Computed values

Li2AgAs (space group F-43m)
functional: r2SCAN+rVV10
calculated energy gap: 0.06 eV

LaRuInH2 (space group P63/mmc), (10-12) surface
functional: r2SCAN
vacuum work function: 3.65 eV

RhPdIn2 (space group Fm-3m), (110) surface
functional: r2SCAN+rVV10
E_surf: 1.24 J/m2

Na4W5S20 (space group P1)
functional: r2SCAN+rVV10
formation energy per atom: -0.72 eV per atom

Tm15Co20Ni13 (space group F-43m)
functional: r2SCAN
D_calc: 10.65 g/cc
decomposition energy (negative if stable): 42 meV per atom
total density of states (TDOS) at EF: 0.71 per eV per atom

TiO2 (space group Cmcm)
functional: r2SCAN
decomposition energy (negative if stable): 8 meV per atom

Pb2UO5 (space group P21/c)
functional: HSE06+D3
volume per atom: 16.2 Å^3/atom

Ti2W3N5 (space group Ama2)
functional: r2SCAN
formation energy per atom: -1.05 eV per atom

Cs2Na10Pt13Cu10 (space group C2/m)
functional: r2SCAN
B0: 37 GPa

Ti3Bi (space group I4/mmm)
functional: PBEsol
volume per atom: 18.2 Å^3/atom

LiIn3Al2As4Te2 (space group P-4m2)
functional: HSE06
calculated energy gap: 1.47 eV

Ba2TaF9 (space group P-62m)
functional: r2SCAN
formation energy per atom: -3.91 eV per atom

kesterite Cu2CdSnS4, (110) surface
functional: r2SCAN+rVV10
E_surf: 0.92 J/m2

Ba2GaSbO6 (space group Fm-3m)
functional: DD-RSH-CAM with spin-orbit coupling
calculated energy gap: 3.26 eV

Bi2W2O9 (space group Pbcn)
functional: r2SCAN
D_calc: 8.73 g/cc
decomposition energy (negative if stable): -4 meV per atom
crystal binding energy relative to isolated atoms: 5.54 eV per atom

Ti2Ir2Au2Al (space group I4/mmm)
functional: r2SCAN
formation energy per atom: -0.77 eV per atom

Cs2WO4 (space group Pnma)
functional: r2SCAN+rVV10
formation energy per atom: -2.41 eV per atom

SrY4Si3O13 (space group P21/m), (110) surface
functional: r2SCAN
E_surf: 1.21 J/m2

BeGaAsTe (space group R3m)
functional: r2SCAN+rVV10
volume per atom: 22.5 Å^3/atom

BAs (space group P63mc)
functional: r2SCAN
formation energy per atom: -0.10 eV per atom

Ti5TcO12 (space group P-421m)
functional: r2SCAN
D_calc: 4.64 g/cc
decomposition energy (negative if stable): 12 meV per atom
crystal binding energy relative to isolated atoms: 6.58 eV per atom

Ti4Pt2CN2 (space group P-3m1)
functional: r2SCAN
D_calc: 9.76 g/cc
decomposition energy (negative if stable): 113 meV per atom
crystal binding energy relative to isolated atoms: 6.58 eV per atom
total density of states (TDOS) at EF: 0.54 per eV per atom

Cr2RhO6 (space group Cmmm)
functional: SCAN
magnetic moment per atom: 0.37 Bohr magnetons per atom

Co12Zn3GaN3 (space group R-3m)
functional: r2SCAN
largest atomic magnetic moment: 1.52 μ_B
magnetization: 0.84 T
magnitude of the spin polarization at the Fermi level: 54 %
energy advantage of parallel spin alignment over the best alternative arrangement: 21 meV per magnetic atom